DFT results

crystal; case; theory; remark; infrared intensity (per cell, field normal to the surface) [km/mol]
amorphous SiO2 surface model (OH coverage = 4.1 nm⁻²); "band of the bend of OH bonded to Si (mixed with the Si-O stretch of OH bonded to Si; the lower in wavenumber of 2 such; one mode per cell) at the reacting site after the step O-H* + SiMe3(NMe2) → O-SiMe2(NMe2)* + CH4, cell area 1.5 nm²"; r2SCAN+rVV10; "not checked against measurements; one small patch, and a learned potential made the glass; noisy force constants; the product may have lower forms"; 9.8